Calculated properties

MnFe2Co3 in C2/m | MEAM (force field) (remark: without LO-TO splitting) | highest-frequency Γ mode without LO–TO splitting: 303 1/cm
Mg4CdHgCu2Se8 in No. 6 | PET-MAD-S 1.6 (machine-learned potential) (remark: without LO-TO splitting) | highest-frequency Γ mode without LO–TO splitting: 323 1/cm
BaPdCuGa in No. 160 | DFT-PBEsol (remark: without LO-TO splitting) | highest-frequency Γ mode without LO–TO splitting: 212 1/cm
Ge2SnSSe2 in No. 164 | PET-MAD-S 1.6 (machine-learned potential) (remark: without LO-TO splitting) | highest-frequency Γ mode without LO–TO splitting: 201 1/cm
K3NbO4 in No. 121 | SevenNet-l3i5 (machine-learned potential) (remark: without LO-TO splitting) | highest-frequency Γ mode without LO–TO splitting: 786 1/cm
Sc3GaO in No. 15 | DFT-PBEsol (remark: without LO-TO splitting) | highest-frequency Γ mode without LO–TO splitting: 496 1/cm
La4Sc2O in No. 139 | DFT-HSE06 (remark: without LO-TO splitting) | highest-frequency Γ mode without LO–TO splitting: 338 1/cm
Sn4PbZnSe6 in No. 12 | MACE-MPA-0 (machine-learned potential) (remark: without LO-TO splitting) | highest-frequency Γ mode without LO–TO splitting: 152 1/cm
Fe6CoNi3 in No. 99 | MEAM (force field) (remark: without LO-TO splitting) | highest-frequency Γ mode without LO–TO splitting: 268 1/cm
Zr6FeIn5 in No. 71 | PET-OMat-S (machine-learned potential) (remark: without LO-TO splitting) | highest-frequency Γ mode without LO–TO splitting: 196 1/cm
CdHfRh4Zn2 in No. 123 | PET-MAD-S 1.6 (machine-learned potential) (remark: without LO-TO splitting) | highest-frequency Γ mode without LO–TO splitting: 233 1/cm
Hf4MoC2N3 in No. 107 | SevenNet-l3i5 (machine-learned potential) (remark: without LO-TO splitting) | highest-frequency Γ mode without LO–TO splitting: 625 1/cm
Ag2HfS2Se in No. 12 | PET-OMAD-S (machine-learned potential) (remark: without LO-TO splitting) | highest-frequency Γ mode without LO–TO splitting: 334 1/cm
MnLi2SiTe4 in No. 121 | PET-OMat-S (machine-learned potential) (remark: without LO-TO splitting) | highest-frequency Γ mode without LO–TO splitting: 352 1/cm
Pt7Ag in No. 225 | GFN1-xTB (tight binding) (remark: without LO-TO splitting) | highest-frequency Γ mode without LO–TO splitting: 181 1/cm
KHBr2 in No. 166 | DFT-PBEsol (remark: without LO-TO splitting) | highest-frequency Γ mode without LO–TO splitting: 975 1/cm
GaBPAs in R3m, +2.4% biaxial strain in the (0001) plane, other dimensions held | DFT-HSE06 (remark: without LO-TO splitting) | highest-frequency Γ mode without LO–TO splitting: 718 1/cm
TaW4Mo4 in No. 139 | EAM (force field) (remark: without LO-TO splitting) | highest-frequency Γ mode without LO–TO splitting: 246 1/cm
VHf2Pt2S10 in No. 164 | MACE-MPA-0+D3(BJ) (machine-learned potential) (remark: without LO-TO splitting) | highest-frequency Γ mode without LO–TO splitting: 341 1/cm
MgAl2GeN4 in No. 121 | DFT-PBEsol (remark: without LO-TO splitting) | highest-frequency Γ mode without LO–TO splitting: 725 1/cm
LaClAt2 in R3m | rev-vdW-DF2 (remark: without LO-TO splitting) | highest-frequency Γ mode without LO–TO splitting: 252 1/cm
YZn2Tl in Cmcm | PET-OMAD-S (machine-learned potential) (remark: without LO-TO splitting) | highest-frequency Γ mode without LO–TO splitting: 214 1/cm
In4Ga2P5As in P3m1 | GFN1-xTB (tight binding) (remark: without LO-TO splitting) | highest-frequency Γ mode without LO–TO splitting: 371 1/cm
SnCd2STe2 in No. 12 | MACE-MPA-0 (machine-learned potential) (remark: without LO-TO splitting) | highest-frequency Γ mode without LO–TO splitting: 162 1/cm
Ti7Te in No. 225 | DFT-PBEsol (remark: without LO-TO splitting) | highest-frequency Γ mode without LO–TO splitting: 274 1/cm
InAl3P4 in No. 38 | DFT-PBEsol (remark: without LO-TO splitting) | highest-frequency Γ mode without LO–TO splitting: 431 1/cm
ScHfFeGe2 in No. 12 | MACE-MPA-0 (machine-learned potential) (remark: without LO-TO splitting) | highest-frequency Γ mode without LO–TO splitting: 301 1/cm
Au8Sn3 in No. 12 | DFT-PBEsol (remark: without LO-TO splitting) | highest-frequency Γ mode without LO–TO splitting: 154 1/cm
Sr2CuN2O8 in C2/m | MACE-MPA-0 (machine-learned potential) (remark: without LO-TO splitting) | highest-frequency Γ mode without LO–TO splitting: 953 1/cm
MgCu2HfTe4 in No. 121 | DFT-PBEsol (remark: without LO-TO splitting) | highest-frequency Γ mode without LO–TO splitting: 244 1/cm
NbCr3Al2C2 in No. 156 | SevenNet-l3i5 (machine-learned potential) (remark: without LO-TO splitting) | highest-frequency Γ mode without LO–TO splitting: 626 1/cm
VNi in No. 123 | DFT (LDA) (remark: without LO-TO splitting) | highest-frequency Γ mode without LO–TO splitting: 292 1/cm